DFT results

O2 Si1 in Cc, Al dopant on a Si site, site 4a at 0 0.13 0 | r2SCAN with HSE06 band edges (remark: further charges may be stable) | emission width at 300 K (electron capture at charge 0) 0.87 eV
C1 N4 Si2 in Aea2, Fe in an interstitial position | DD-RSH-CAM (remark: further charges may be stable) | emission width at 300 K (hole capture at charge +1) 1.13 eV
O6 Pb2 Ti1 Zr1 in R3m, Fe in an interstitial position | r2SCAN with HSE06 band edges (remark: further charges may be stable) | emission width at 300 K (hole capture at charge +2) 0.47 eV
diamond (C), C self-interstitial | r2SCAN with HSE06 band edges | emission width at 300 K (electron capture at charge +1) 0.34 eV
Al7 B1 N8 in Cm, C in an interstitial position | HSE06 | emission width at 300 K (electron capture at charge +1) 0.88 eV
K2Mg2AsP in P4mm, Pr on K's site, site 1b at 0.5 0.5 0.28 | r2SCAN+rVV10 with HSE06 band edges | emission width at 300 K (hole capture at charge +1) 0.31 eV
Ba3 Br1 In1 Se4 in I4/mcm, Sn dopant on an In site | r2SCAN+rVV10 with HSE06 band edges | emission width at 300 K (hole capture at charge 0) 0.46 eV
Dy2 O3 in Ia-3, Ru in an interstitial position | r2SCAN with HSE06 band edges (remark: further charges may be stable) | emission width at 300 K (hole capture at charge +1) 0.72 eV
gahnite (ZnAl2O4), Mn dopant on a Zn site | HSE06 | emission width at 300 K (electron capture at charge +1) 0.86 eV
K2Zn(H2P2O7)2·2H2O in P-1, Li dopant on a Zn site | r2SCAN with HSE06 band edges | emission width at 300 K (electron capture at charge 0) 1.05 eV
Hf3GeO8 in I-42m, interstitial Ge | r2SCAN with HSE06 band edges (remark: further charges may be stable) | emission width at 300 K (hole capture at charge -2) 0.59 eV
As1 Mg1 P1 Si1 in I212121, P-site vacancy | r2SCAN with HSE06 band edges (remark: further charges may be stable) | emission width at 300 K (electron capture at charge +1) 0.39 eV